When β-trisilicon tetranitride (initialized in the P63 phase) is calculated with DFT-PBE, the total-energy difference E − E_P63/m is -0.02 meV atom⁻¹.

When β-trigermanium tetranitride (#176) (initialized in the P63 phase) is calculated with DFT-PBEsol, the total-energy difference E − E_P63/m is 0.00 meV atom⁻¹.